We ran rVV10 on Mo2SSeTe2 (R3m, rhombohedral) and found that its enthalpy of formation is -0.44 eV/atom. When TaMo3Se8 (P-3m1, trigonal) is calculated with HSE06 (remark: doubtful: it includes the strain energy of another functional's geometry), the enthalpy of formation is -0.54 eV/atom. We ran BEEF-vdW on MoTiS3Se (R3m, rhombohedral) and found that its enthalpy of formation is -0.98 eV/atom. When Ga3NiMg2 (R-3m, rhombohedral) is calculated with PBEsol, the enthalpy of formation is -0.25 eV/atom. We ran LAK on ScCa2O3F (P4/nmm, tetragonal) (remark: doubtful: it includes the strain energy of another functional's geometry) and found that its enthalpy of formation is -3.57 eV/atom. We ran r2SCAN+rVV10 on Al2AgNi (Imm2, orthorhombic) (remark: doubtful: it includes the strain energy of another functional's geometry) and found that its enthalpy of formation is -0.19 eV/atom. We ran rev-vdW-DF2 on W3TaS2Se6 (P-6m2, hexagonal) and found that its enthalpy of formation is -0.69 eV/atom. When Mg2Ca6N (Fm-3m, cubic) is calculated with r2SCAN+rVV10 (remark: doubtful: it includes the strain energy of another functional's geometry), the enthalpy of formation is -0.37 eV/atom. When NiFeZr4As2 (Pm, monoclinic) is calculated with LDA (remark: doubtful: it includes the strain energy of another functional's geometry), the enthalpy of formation is -0.82 eV/atom. When TaRu5Si4 (P4/mmm) is calculated with optB88-vdW (remark: doubtful: it includes the strain energy of another functional's geometry), the enthalpy of formation is -0.40 eV/atom. We ran r2SCAN on Cu4Ni3Ru (Cmm2, orthorhombic) and found that its enthalpy of formation is 0.14 eV/atom. When NiPb3N2O (P4/mmm, tetragonal) is calculated with LDA (remark: doubtful: it includes the strain energy of another functional's geometry), the enthalpy of formation is -0.07 eV/atom.